Simulation summary

Formula, Symmetry, Theory, Result
monoclinic yttrium copper iron oxide (Y2CuFeO6), "P2_1/c, monoclinic", HSE06, largest absolute integrated magnetization in any Fe atomic sphere 3.89 μB; largest absolute integrated magnetization in any Cu atomic sphere 1.01 μB
cubic intermetallic Mn2CoAl, "F-43m, cubic", r2SCAN, reflectance dip wavelength 440 nm; dip reflectivity R_dip 47 %
Gd2Si4CN6, P21/c, r2SCAN, modulus of rigidity 106 GPa; Young's modulus E 265 GPa; Poisson coefficient 0.25; volumetric mass density 5.64 g/cm^3; B 174 GPa; universal anisotropy index A^U 0.15
monoclinic cesium nickel vanadium selenide (Cs2NiVSe4), "C2/c, monoclinic", r2SCAN+rVV10 shifted to the HSE06 gap, refractive index n at 24° from [100] (λ = 589 nm) 2.21; refractive index at 589 nm at 51° to the c axis 2.56; index of refraction for b-polarized light (589 nm) 2.79
monoclinic sodium cerium oxide (Na5CeO5), "C2/m, monoclinic", r2SCAN, calculated width of the forbidden gap in the insulating spin sub-band 2.65 eV
Ti2Mo, I4/mmm, r2SCAN, average spin moment per Ti atom including induced moments 0.44 μB
monoclinic C8H4ClN2OTl, "P2_1/c, monoclinic", r2SCAN+rVV10, mean atoms-in-molecules (AIM) basin volume for Tl 30.5 Å³; mean atoms-in-molecules (AIM) basin volume for C 9.9 Å³; mean atoms-in-molecules (AIM) basin volume for O 12.7 Å³; mean atoms-in-molecules (AIM) basin volume for N 16.6 Å³; mean atoms-in-molecules (AIM) basin volume for H 6.1 Å³; mean atoms-in-molecules (AIM) basin volume for Cl 28.8 Å³
FrCuBr3, I4/mmm, r2SCAN+rVV10, electron effective mass m_n* (density of states) 2.2 mₑ; effective density of states at the conduction band edge at room temperature 8.2e+19 cm^-3; energy offset of the second conduction band from the first 3.77 eV; hole effective mass m_p* 0.35 mₑ; DOS effective mass m*_DOS (holes) 1.7 mₑ; N_v at room temperature 5.7e+19 cm^-3
monoclinic intermetallic Y3AuGa3, "C2/m, monoclinic", r2SCAN, reflectivity (450 nm) 40 %; reflectivity (550 nm) 47 %; reflectivity (633 nm) 49 %; reflectivity (650 nm) 49 %
TaNi2Zn, Fm-3m, r2SCAN, Fermi-level density of states g(E_F) in the presence of SOC 0.77 per eV per atom; E_coh with spin-orbit coupling 4.79 eV per atom
elpasolite EuKCs2F6, -, r2SCAN shifted to the HSE06 gap, RI (long-wavelength limit) 1.42; clamped-ion dielectric permittivity ε(∞) 2.01; refractive index at 589 nm 1.42; Abbe number 120; direct-transition absorption onset at α = 1 × 10⁴ cm⁻¹ 5.34 eV; calculated absorption edge offset above E_g 0.03 eV
triclinic lutetium yttrium oxide (Lu3Y5O12), "P1, triclinic", r2SCAN, energy above the convex hull 2 meV atom⁻¹; E_coh per atom 7.25 eV per atom; volumetric mass density 6.64 g/cm^3
AlPSe4, C2/c, r2SCAN+rVV10, elastic stiffness constant C11 23.0 GPa; elastic stiffness constant C12 5.3 GPa; elastic stiffness constant C13 4.5 GPa; elastic stiffness constant C22 88.0 GPa; elastic stiffness constant C23 1.6 GPa; elastic stiffness constant C33 19.9 GPa
CoNi3, R-3m, r2SCAN, incompressibility 223 GPa
orthorhombic intermetallic Ba2AuGa5, "Cmcm, orthorhombic", r2SCAN, "mean ε2 over 800–2500 nm (interband only, no Drude term) 23"
triclinic GaIF, "P-1, triclinic", r2SCAN+rVV10, nearest-neighbour bond length d(Ga–F) 1.95 Å; nearest-neighbour bond length d(Ga–I) 2.47 Å